monoclinic HfO2 in P21/c, C on O's site next to W on Hf's site, charge -2, spin 1, on the O site with 4 Hf at a mean 2.20 Å, about C1 symmetry, nucleus: Hf with 6 O at 2.08 to 2.27 Å and 1 C at 2.16 Å, 3.26 Å from the atom with the most spin by r2SCAN on HSE06 geometries → ∫(ρ↑ − ρ↓) dV over the atom's Voronoi cell 0.027 electrons